- Na5CuN2 in I4/mmm, no. 139: DFT-PBEsol electronic density of states near the Fermi level (within about 0.2 eV) 0.429 states/eV per atom
- LaRu2FeO6 in R3, no. 146: HSE12 (remark: doubtful) highest spin moment of any atom 4.176 Bohr magnetons
- PdCuAuIn in Pmmm, no. 47: vdW-DF-cx heat of formation -0.24 eV atom⁻¹
- V6WSi in Pm-3: optB88-vdW electronic density of states near the Fermi level (within about 0.2 eV) 0.835 states/eV per atom
- InSbS2 in R3m, no. 160: hybrid DFT (HSE06) theoretical bandgap energy 0.74 eV
- Mg2HgZnS4 in Cm, no. 8, (010)-plane biaxial strain: +1.5%: DFT (r2SCAN) median of the optical transition energies 6.514 eV, strain energy per atom 3.324 meV atom⁻¹, avg. in-plane stress (+ = tension) 1.592 GPa
- Mn2Cr3GaS8 in R-3m, no. 166: DFT-PBEsol (remark: not the ground state) compression modulus 92 GPa
- NiSi (nickel monosilicide) in Pmmn, no. 59: optPBE-vdW reflectivity R(λ = 589 nm) 55.91 %, index of refraction at 589 nm 3.290, extinction coefficient at 589 nm 3.383, index of refraction at 193 nm 1.517, extinction coefficient at 193 nm 2.731; vs observed: NiSi (Pnma): refractive index 1.167 (at 213.8 nm, polycrystalline film)